Simulation summary

1. BaHSCl in C2/m: DFT-HSE06 computed band gap 4.9 eV
2. rhombohedral B3 Be1 K1 O6 in R3: DFT-HSE06 computed band gap 7.3 eV
3. orthorhombic Br4 In1 Na2 Tl1 in Amm2: DFT-HSE06 computed band gap 2.1 eV
4. orthorhombic Cu1 K1 La2 S3 Te1 in Cmcm: DFT-HSE06 computed band gap 2.3 eV